Calculated properties

1. Cu2GaScO4 (space group P-3m1, no. 164): MACE-MPA-0 (machine-learned potential) average volume per atom 12.4 Å3/atom
2. Pb4SSe3 (space group Pmm2): SCAN computed direct band gap 0.571 eV